hexagonal AlTi₂C in P6₃/mmc, F interstitial migration, in the fastest direction, within the (001) plane, under 1 bar of F2, as if the solution stayed dilute and no compound formed; RPBE + harmonic transition-state theory on rescaled r2SCAN geometries and vibrations (remark: not checked against measurements; one saddle of the network is mostly a move of host atoms, with an assumed prefactor; beyond the dilute limit, so only a formal value); base-10 logarithm of the permeability in atoms per meter per second at 100 °C: 41.1; base-10 logarithm of the permeability in atoms per meter per second at 400 °C: 30.9; base-10 logarithm of the permeability in atoms per meter per second at 800 °C: 26.3
restructured C54 TiSi₂(001) with 7.7 I nm⁻² adsorbed on the initially bare surface, 1.57 nm² cell; r2SCAN+rVV10 (remark: a rebuilt layer, which a real surface needn't reach); pre-modification mean Bader charge, lifted surface Ti bonded to 4 added I: 1.20 e; final mean Bader charge on lifted surface Ti with 4 bonds to added I: 1.54 e; d_avg of uncleaved titanium–silicon back bonds before the surface is modified (surface Ti subsequently raised and coordinated by 4 added I): 2.591 Å; ⟨d(Ti–Si)⟩ after modification (unbroken back bonds, lifted surface Ti bound to 4 added I): 2.704 Å
GeO2 on Ge(001), Ge atom (bonded to 1 H at 1.66 Å and 4 Ge at 2.43 to 2.78 Å; bonded to the added H; 6.8 Å into the Ge from the interface) at interstitial H (charge -1; 7.8 Å into the Ge from the interface) in a stack; PBEsol ΔSCF on HSE06 geometries (remark: atoms' shifts narrowly missed their lab check; one small model of the interface); defect-induced shift in the Ge 2p binding energy of the same atom: -0.44 eV; Ge 2p binding-energy shift excluding final-state screening, vs. the same atom with no defect: -0.48 eV; final-state component of the Ge 2p CLS vs. the same atom in the defect-free cell: 0.04 eV
the aqueous equilibrium [Ba(H2O)9]²⁺ + C3H2O4²⁻ ⇌ [Ba(C3H2O4)(H2O)8] + H2O, ligand, in any protonation state: malonate; ωB97M-V/C-PCM//B3LYP-D4 with no outer waters (remark: the same calculation in ωB97M-V/SMD missed its lab check); log10 of the stability constant at 25 °C: 8.9
polar orthorhombic (Pca21) Hf0.5Zr0.5O2 with Y on 3.12% of the cation sites and H on 1.56% of the anion sites, stress-free, one quasi-random Zr16Hf15YO63H cell, uniform polarization reversal through the tetragonal structure; r²SCAN (remark: the same calculation in r2SCAN+rVV10 missed its lab check; real films switch at far lower fields); forward intrinsic coercive field (maximum-slope estimate from the switching path): 12.2 MV/cm; intrinsic coercive field for backward switching, from the steepest slope of the energy path: 12.4 MV/cm
initially bare α-Al2O3(1-102), after replacing 0.8 O per nm² by 2 Cl each, 1.22 nm² cell; r2SCAN+rVV10; number of back bonds broken in the simulation cell: 0
monoclinic zirconium oxide, Pd dopant on a Zr site, net spin 1 μB at charge +1 and 0 μB at charge 0; HSE06 (remark: the same atoms are lower as another defect; the host also self-traps holes; such energies were too low in their lab check); vertical optical ionization energy, hole to the valence band, initial charge state +1: 1.69 eV
reaction Ni(tmeda)(C2H5)Cl* → Ni(tmeda)Cl* + C2H5* on Ni(111), tmeda: tetramethylethylenediamine; harmonic transition-state theory on optB88-vdW//rev-vdW-DF2 (remark: the same calculation in rev-vdW-DF2 missed its lab check on barriers; the barrier may be too low, as DFT didn't follow the whole path); log10 of the forward rate constant in s⁻¹ at 200 °C: 10.8; log10 of the forward rate constant in s⁻¹ at 300 °C: 11.1; log10 of the forward rate constant in s⁻¹ at 400 °C: 11.3; base-10 logarithm of the per-site reverse rate constant in s⁻¹ at 300 °C and unit coverages: 5.0
vacancy on the Ge site near the interface of HfO₂/SiO₂ on Si₀.₇₅Ge₀.₂₅(001) pseudomorphic to Si, 3.1 Å into the Si0.75Ge0.25 from interface 4, the lower (001) face of Si0.75Ge0.25 against SiO2, at a site bonded to 2 Ge + 2 Si; TASK (remark: one site in one model; not converged with the cell's size; the same calculation in HSE06 missed its lab check); disproportionation energy U_eff for 2 D^q → D^(q+1) + D^(q−1), q = +1: 0.31 eV; disproportionation energy U_eff for 2 D^q → D^(q+1) + D^(q−1), q = 0: 0.44 eV; disproportionation energy U_eff for 2 D^q → D^(q+1) + D^(q−1), q = -1: 0.36 eV
amorphous Ga-Zn oxide (Ga:Zn = 2:1), 17 O atoms (those within 4 Å of the defect) at an O vacancy holding two H (charge 0; as two H on metals; the missing O was bonded to 2 Ga and 1 Zn; nearest metals Ga at 1.7 Å, Ga at 1.9 Å, Zn at 2.0 Å, Zn at 3.0 Å and Ga at 3.1 Å); r²SCAN (remark: not checked against measurements; a learned potential made the glass); mean initial-state O 1s core-level shift (CLS) in binding energy vs. the same atoms without the defect: -0.02 eV
amorphous oxide with a metal composition of In:Ga:Zn = 2:1:3, O atom (bonded to 1 Ga and 2 Zn; 2.46 Å from the defect) at an O vacancy holding one H (charge -1; as H on metal; the missing O was bonded to 1 In, 1 Ga and 1 Zn; nearest metals Zn at 1.7 Å, Ga at 1.7 Å, In at 2.3 Å, In at 2.8 Å and Zn at 3.2 Å); HSE06 on r2SCAN geometries (remark: such values missed their lab check; a learned potential made the glass; it may ionize in a larger cell; metals trap two of the electrons, and in HSE06 such forms are almost never as stable as charge +1; the sign means little, as η is near 1); ¹⁷O C_Q: -4.68 MHz
monoclinic hafnium dioxide in P2₁/c, Os dopant on a Hf site, charge -3, spin 1/2, about C1 symmetry, nucleus: Os with 4 O at 1.97 to 2.09 Å and 1 Hf at 2.62 Å, part of the defect and with the most spin; r2SCAN on HSE06 geometries (remark: this charge is never the stable one); net unpaired spin inside the atomic Voronoi polyhedron: 0.868 electrons
gaseous RuMeF, name: fluoro(methyl)ruthenium; G0W0@ωB97X-D3(BJ)//ωB97X-D3(BJ) (remark: not checked against measurements); BE of occupied level 7 (levels counted from the highest, degeneracies grouped): 11.6 eV; BE of occupied level 8 (levels counted from the highest, degeneracies grouped): 12.4 eV; BE of occupied level 9 (levels counted from the highest, degeneracies grouped): 13.1 eV; BE of occupied level 10 (levels counted from the highest, degeneracies grouped): 13.9 eV; BE of occupied level 11 (levels counted from the highest, degeneracies grouped): 13.9 eV; BE of occupied level 12 (levels counted from the highest, degeneracies grouped): 14.4 eV
MoO₂I₂ on CH₃/Mo(110) at a precoverage of 7.1 CH₃/nm², 1.12 nm² cell; rev-vdW-DF2; sum of net atomic Bader charges over the adsorbate: -2.02 e; ΔΦ (after minus before adsorption): 1.15 eV; top harmonic vibrational frequency of the adsorbed species: 533 cm-1
zircon-type ZrSiO₄, P dopant on a Si site next to H in an interstitial position, charge -1, spin 1/2, about C1 symmetry, nucleus: Zr with 8 O at 2.20 to 2.36 Å, with the most spin; DD-PBE0 on HSE06 geometries (remark: hardly checked against measurements for such a metal; this charge is never the stable one; the orbital term is left out, and may be large; the isotropic part lacks core polarization); ⁹¹Zr dipolar hyperfine term T (A∥ = a_iso + 2T): 27.1 MHz
AlN:Mg,Ge (4.17 and 4.17 cat%, respectively), layered hexagonal structure with the layers fixed flat, stress-free, one quasi-random Al44Mg2Ge2N48 cell; HSE06 on r2SCAN+rVV10 geometries (remark: not checked against measurements); valence band edge relative to the wurtzite VBM, with levels aligned at the anions: 1.02 eV; conduction-band offset relative to the wurtzite phase, aligned at the anions: -0.01 eV
In-Ga-O in the amorphous phase (In:Ga at. ratio 1:1), In atom (bonded to 4 O; 3.81 Å from the defect) at an O vacancy holding two H (charge 0; as two H on metals; the missing O was bonded to 2 In and 2 Ga; nearest metals Ga at 2.2 Å, Ga at 2.2 Å, In at 2.3 Å, In at 2.8 Å and In at 3.4 Å); HSE06 on r2SCAN geometries (remark: such values missed their lab check, which had only other elements; a learned potential made the glass; the sign means little, as η is near 1); ¹¹⁵In quadrupolar coupling constant C_Q: 244 MHz
rhombohedral lanthanum aluminum oxide in R-3c, La vacancy, net spin 5 μB at charge +2 and 4 μB at charge +1; HISS + one-dimensional multiphonon theory with HSE06 coupling (remark: a real capture probably passes through an excited state; the carrier changes its orbital on the way; such values missed their lab check badly, and real capture can be far faster); hole trapping cross-section at room temperature, direct multiphonon mechanism, trap charge +1 before capture: 4.4e-18 cm²
hexagonal AlTa₂C in P6₃/mmc, Pd diffusion via vacancies, on Al's site, paired with a vacancy of Al; r²SCAN; μ(Pd) at the transition state: 0 Bohr magnetons; saddle-point relaxation volume: 2.3 Å^3; nearest palladium-aluminum distance at the transition state: 2.43 Å; nearest palladium-tantalum distance at the transition state: 2.63 Å
amorphous oxide with a metal composition of In:Ga:Zn = 1:3:2, O atom (of a hydroxyl; neighbours Zn at 2.03 Å (which has 4 O), In at 2.22 Å (5 O), Ga at 2.27 Å (5 O); H at 0.975 Å; 0.98 Å from the defect) at interstitial H (charge +1; as a hydroxyl; nearest metals Zn at 2.2 Å, Zn at 2.4 Å, In at 2.6 Å, Zn at 2.6 Å and Ga at 2.9 Å), 1 eV broadening, energy scale calibrated to ZnO's measured peak; r2SCAN with a full core hole (remark: such values missed their lab check; a learned potential made the glass); oxygen K-edge XAS onset (0.25 Mb cross-section threshold): 533.37 eV; centre of gravity of the oxygen K-edge X-ray absorption spectrum over 528–548 eV: 539.44 eV; location of the 1st of 2 maxima in the O K-edge absorption cross-section: 534.9 eV; O K-edge XAS peak position (peak 2 of 2): 538.7 eV
excess boron atom in a-TaN, mean over cells, without zero-point energy; RPBE on rescaled r2SCAN geometries (remark: not checked against measurements; the glass itself settled at a site, which makes this unsure; a most stable site has a host atom moved to another place, and a lower one may have been missed; a learned potential made the glass); minimum solution energy over sites, per atom, relative to α-rhombohedral B: -0.64 eV
2H-MoTe2 (P63/mmc) with V on 3.12% of the Mo sites (4.1×10²⁰ cm⁻³), bulk layered crystal, periodic array of neutral dopants, at the undoped r2SCAN+rVV10 lattice, no spin-orbit coupling; LAK on r2SCAN+rVV10 geometries (remark: not checked against measurements); doping-induced shift of the lowest level of the split valence band edge (minority spin): -0.251 eV; minority-spin spectral weight of the lowest level of the split valence band edge: 8 %; minority-spin VB edge shift (doped − undoped), second-lowest split level: 0.065 eV; spectral weight of the next-to-lowest minority-spin level formed by the splitting of the top of the valence band: 90 %
In-Ga-O in the amorphous phase (In:Ga at. ratio 1:2), O atom (bonded to 3 Ga; 3.36 Å from the defect) at interstitial H (charge -1; as a hydroxyl; nearest metals Ga at 2.4 Å, Ga at 2.5 Å, Ga at 2.7 Å, Ga at 2.8 Å and In at 3.2 Å); LAK on r2SCAN geometries (remark: such values missed their lab check; a learned potential made the glass; it may ionize in a larger cell; metals trap two of the electrons, and in HSE06 such forms are almost never as stable as charge +1); ¹⁷O C_Q: 4.57 MHz
F at the Σ5 (310)[001] symmetric tilt grain boundary in fcc Al, substituting for Al, 3.96 solute atoms per nm²; LAK + Landauer transport (remark: the same calculation in r2SCAN missed its lab check on pure metals' clean boundaries; the solute changed the boundary's structure; may not be converged); solute contribution to the specific grain boundary resistance: 0.477 fΩ m²; resistance–area product (RA): 0.828 fΩ m²; mean electron reflectance: 53.9 %; conductance per area from the Landauer formula: 0.6508 ×10¹⁵ S/m²
Ru(0001), with a quarter layer of O in hcp hollows (2×2), band of the scissor of CH2 bonded to C and two Ru (mixed with the antisymmetric deformation of CH3 bonded to C; one mode per cell) at the reacting site after the step ZnEt2 → ZnEt* + Et*, 1.0 nm² cell; r2SCAN+rVV10 (remark: such values missed their lab check in r2SCAN+rVV10; the product may have lower forms); harmonic frequency ω: 1413 cm-1
gas-phase abstraction Si(CH3)3(N(CH3)2) + Cl → Si(CH2)(CH3)2(N(CH3)2) + HCl; r2SCAN-D4//ωB97X-D3(BJ); enthalpy of reaction at 298 K: -24.8 kJ mol⁻¹
Si0.5Ge0.5(100)-(2×1), with one H on each dimer atom, then modified (added O: 3.3 per nm²), recoil ejection of SiH from the surface, kick along the outward normal to the group SiH as a whole, which has 1 Si-Ge and 2 Si-O bonds to the surface and whose Si lies 1.36 Å below the highest atom, 1.22 nm² cell at 0 K, one trajectory after a recoil of 15.58 eV; r2SCAN molecular dynamics; potential energy change at 66.25 fs: 10.89 eV; potential energy change at 86.55 fs: 11.83 eV
(101) surface of α-cristobalite SiO₂ with 4.9 Q³ silanols/nm², band of the rock of CH3 bonded to Si (the highest in wavenumber of 3 such; 3 modes per cell) at the reacting site before the step O-SiMe3* + InMe3 → O-InMe2* + SiMe4 (earlier: SiMe3(NMe2) binds at O-H and loses NMe2 as HNMe2), 1.6 nm² cell; GGA-PBEsol (remark: such values missed their lab check in r2SCAN+rVV10); intensity-weighted harmonic frequency ΣI_iω_i/ΣI_i: 831 cm-1
amorphous Si₃N₄ slab bearing 4.3 NH₂ and 4.3 NH per square nanometer of surface, band of the antisymmetric N-H stretch of hydrogen-bonded NH2 bonded to Si (one mode per cell) at the reacting site before the step N-H* + SiMe3(NMe2) → N-SiMe3* + HNMe2, 1.2 nm² cell; r2SCAN+rVV10 (remark: not checked against measurements; one small patch, and a learned potential made the glass); out-of-plane IR intensity per cell: 1.1 km/mol
transition state of the gas-phase oxidative addition Rh(acac)(CO) + H2S → RhH(acac)(SH)(CO), singlet path; acac: acetylacetonate; ωB97X-D3(BJ); magnitude of the imaginary vibrational frequency: 606 cm-1; Hirshfeld partial charge summed over the first reactant's atoms: 0.11 e
TaH3(cyclo[CCHCHCHCH])Cp adsorbed on N-terminated ε-TaN(10-11); rev-vdW-DF2 (remark: an adsorbate's ring lies on the surface, and has nearly left its metal); nearest-neighbour Ta_ads–N_surf distance: 2.16 Å; nearest-neighbor distance from adsorbate Ta to surface Ta: 2.97 Å; nearest-neighbour C_ads–Ta_surf distance: 2.29 Å; nearest-neighbour H_ads–Ta_surf distance: 1.92 Å; longest intra-adsorbate Ta-C bond length: 2.46 Å; longest C-C bond length in the adsorbate: 1.53 Å
extra Ag atom in organosilicate glass (SiCOH) with one methyl group to each Si, Fermi level at mid-gap; PBEsol on r2SCAN geometries (remark: not checked against measurements; the glass is a bond-switching model); preferred charge state: 1 e